| formula | space group | method | remark | result |
|---|---|---|---|---|
| Sc4Pd3AuAg4 | Imm2 | LAK | doubtful: it includes the strain energy of another functional's geometry | mixing energy relative to ScAuAg and ScPdAg in the I4mm structure -1.870 meV atom⁻¹ |
| BaGa<sub>2</sub>Rh<sub>3</sub> | P6/mmm | r2SCAN+SOC | - | enthalpy of formation -0.67 eV per atom |